| formula | symmetry | case | functional | result |
|---|---|---|---|---|
| rhombohedral GeSb2Se4 | R3m | substitutional As on the Se site (AsSe) (next to 3 Ge), 1 in 16 | DFT-LDA | ΔE_sub 0.82 eV |
| rhombohedral potassium nitrate (11-20) | R3m | 5.5 Å film | GGA-PBE | calculated E_gap 3.32 eV |